First-principles data

Within r²SCAN, an In atom (bonded to 6 O; 2.67 Å from the defect) at interstitial H (charge +1; as a hydroxyl; nearest metals Ga at 2.5 Å, In at 2.7 Å, In at 3.0 Å, Zn at 3.0 Å and Ga at 3.1 Å) in amorphous multicomponent oxide with In, Ga and Zn cations in a mole ratio of 1:2:1 (remark: not checked against measurements; a learned potential made the glass; without the cell's charged background, about 0.2 eV higher per unit of positive charge; with the core hole its sign may differ) is found to have an initial-state indium 1s core-electron binding energy minus its mean value in the film without defects of -0.03 eV and an initial-state contribution to the In 1s binding energy shift, referenced to the same atom with no defect present of 0.40 eV. Within binary-encounter-Bethe (BEB) theory on Hartree-Fock orbitals with an ωB97M-V threshold, gaseous WCl5(NiPr2) (name: pentachloro(diisopropylamido)tungsten) (remark: not checked against measurements) is found to have an ionization rate constant K$_{iz}$ for Maxwellian electrons at T$_e$ = 2 eV of 5.2e-16 m³/s, an ionization rate constant K$_{iz}$ for Maxwellian electrons at T$_e$ = 3 eV of 5.1e-15 m³/s, an ionization rate constant K$_{iz}$ for Maxwellian electrons at T$_e$ = 5 eV of 3.9e-14 m³/s and an ionization rate constant K$_{iz}$ for Maxwellian electrons at T$_e$ = 10 eV of 2.3e-13 m³/s. Within RPBE-D3//r2SCAN+rVV10, N$_2$ on hydroxylated β-Ga$_2$O$_3$(010) with 5.8 μ1-OH and 5.8 bridging OH per nm² (coverage 0.73 per nm², intact) (remark: not checked against measurements) is found to have a binding energy to the surface (negative if bound) of -0.16 eV. Within r2SCAN on HSE06 geometries, a Hf–Si defect pair (Hf$_{Si}$–Si$_{N}$) in β-silicon nitride (charge -2, spin 1/2, on the N site with 3 Si at a mean 1.74 Å, about C1 symmetry, nucleus: N with 3 Si at 1.74 to 1.75 Å, 2.79 Å from the atom with the most spin) (remark: in a test radical the isotropic part was over 25% off the all-electron value) is found to have an isotropic part of the nitrogen-14 hyperfine tensor of 12.5 MHz and a ¹⁴N anisotropic hyperfine constant b (A∥ = a + 2b) of 2.21 MHz.